Calculations on the band of the bend of CH bonded to two C and O (mixed with the umbrella of CH3 bonded to C; 6 modes per cell) at the reacting site after the step O-H* + Hf(OiPr)4 → O-Hf(OiPr)3* + iPrOH on α-cristobalite SiO2(101) surface with 4.9 single silanol groups per nm² (1.6 nm² cell) with r2SCAN+rVV10 (remark: not checked against measurements; the product may have lower forms) yield an out-of-plane IR intensity per cell of 5.7 km/mol. With HSE06 ΔSCF, we obtain for an O atom (bonded to 2 Si at 1.65 to 1.66 Å with an angle of 160°; 2.7 Å from the defect's centre; 2.4 Å into the amorphous SiO2 from the Si0.75Ge0.25/SiO2 interface at the channel's upper face) at a Si dangling bond (backed by one Ge, one O and one Si) with added OH (charge 0; 0.2 Å into the amorphous SiO2 from the Si0.75Ge0.25/SiO2 interface at the channel's upper face) in a stack of HfO2/SiO2 dielectric stack on the (001) surface of Si0.75Ge0.25 constrained in plane to the Si lattice constant (remark: atoms' shifts narrowly missed their lab check; one small model of the interface; the alloy is an ordered stand-in) an O 1s core-level shift relative to the mean binding energy inside the defect-free amorphous SiO2 on the channel's upper face of 0.31 eV. Calculations on the reaction PH3(g) + Cl* → PH2* + HCl(g) (exchange with a surface group; the two bonds swap partners) at a surface Ge atom on (110) face of germanium capped with chlorine atoms (1.36 nm² cell) with ωB97M-V//r2SCAN+rVV10 with a CCSD(T) cluster correction (remark: not checked against measurements; includes the strain of a crowded layer) yield an E_a from the adsorbed state of 2.18 eV, a transition-state energy relative to the separated reactants of 1.98 eV, an energy barrier of the reverse surface reaction, from adsorbed products of 2.22 eV and an overall reaction barrier, maximum energy rise from any state to a subsequent state, including product desorption of 2.18 eV. Calculations on the gas-phase dissociative ionization e⁻ + Sc(OH)(OEt)2 → Sc(OH)(OEt) + OEt⁺ (rearranged) + 2 e⁻ with r2SCAN-D4//ωB97X-D3(BJ) (remark: not checked against measurements) yield a minimum energy thermochemically required for the reaction at 0 K of 11.12 eV. Calculations on S on O's site next to interstitial Cu in monoclinic HfO2 (P21/c) (charge 0, spin 1/2, on the O site with 3 Hf at a mean 2.08 Å, about C1 symmetry, nucleus: O with 4 Hf at 2.10 to 2.26 Å and 1 Cu at 2.31 Å, 2.31 Å from the atom with the most spin) with DD-PBE0 on HSE06 geometries (remark: this charge is never the stable one) yield an a_iso(¹⁷O) of -54.6 MHz, an axial component of the ¹⁷O hyperfine tensor, (A∥ − A_iso)/2 of -10.6 MHz, a ¹⁷O NQCC of 1.33 MHz and an atomic spin population (Voronoi partitioning) of 0.080 electrons. Calculations on He trapped at a vacancy of Ir in IrO2 (P42/mnm) (He next to 6 O) with r2SCAN yield a Bader charge on He of -0.02 e and a V_Bader(He) of 5.3 Å3. With r2SCAN+rVV10, we obtain for the etch step *Ga + *NH + HCl(g) + H2O(g) → *Ga-Cl + *NH-H + H2O(g) (HCl splitting its H-Cl bond over Ga and NH, with H2O as the proton's relay) on GaN(10-10) with each surface Ga terminated by one F and each surface N by one H (0.99 nm² cell) a Ga-Cl distance at the transition state (a bond that the reaction forms) of 2.39 Å, a O-H distance at the transition state (a bond that the reaction forms) of 0.97 Å, a N-H distance at the transition state (a bond that the reaction forms) of 1.19 Å, a chlorine–hydrogen separation in the transition state for the bond that breaks of 2.46 Å, an oxygen–hydrogen separation in the transition state for the bond that breaks of 1.40 Å and a TS imag. freq. (lower limit) of 360 1/cm. With HSE06 on r2SCAN geometries, we obtain for a Ga atom (bonded to 4 O; 3.96 Å from the defect) at an O vacancy holding one H (charge -1; as H on metal; the missing O was bonded to 2 In and 2 Zn; nearest metals In at 2.0 Å, Zn at 2.0 Å, In at 2.1 Å, Zn at 2.3 Å and Ga at 3.4 Å) in amorphous In-Ga-Zn-O (In:Ga:Zn = 2:1:2) (remark: such values missed their lab check; a learned potential made the glass; it may ionize in a larger cell; metals trap two of the electrons, and in HSE06 such forms are almost never as stable as charge +1) a ⁷¹Ga quadrupole coupling constant (C_Q) of -19.3 MHz. With rev-vdW-DF2, we obtain for the reaction Co(Me-amd)2* → Co(CH3NC(CH2)NCH3)(Me-amd)* + H* on Si-terminated CoSi2(111) precovered with 8.1 H per nm² (1.49 nm² cell, Me-amd: N,N'-dimethylacetamidinate) (remark: this method missed its lab check on clean surfaces' barriers; the layer has a lower arrangement that the search missed) an E_TS relative to the gas-phase reactant of -2.87 eV. Calculations on a freestanding 5.01 nm (100) film of iridium (Fm-3m) (26 atomic layers, 300 K, current along [011], by projection on atomic spheres) with r2SCAN yield a fraction of the ballistic conductance carried by surface states (more than 75% of their weight within 5 Å of the surface) of 1 %. Calculations on the Hf_Al–La_Al center in α-aluminum(III) oxide (charge +2, spin 1/2, about C1 symmetry, nucleus: O with 4 Al at 1.83 to 1.97 Å, 2.73 Å from the atom with the most spin) with HSE06 yield a ¹⁷O HFC principal value A_ii (lowest in magnitude) of 0.66 MHz, a ¹⁷O principal hyperfine coupling constant (middle by magnitude) of 0.69 MHz, a ¹⁷O HFC principal value A_ii (greatest in magnitude) of -13.8 MHz and a core contribution to the ¹⁷O Fermi contact term of 3.83 MHz. With r2SCAN-D4//ωB97X-D3(BJ), we obtain for the product complex of the gas-phase ligand exchange Co(Me-amd)2 + AlH3 → CoH(Me-amd) + AlH2(Me-amd) (quartet; Me-amd: N,N'-dimethylacetamidinate) (remark: not checked against measurements) an enthalpy change from the free reactants at 298 K of -272.4 kJ mol⁻¹.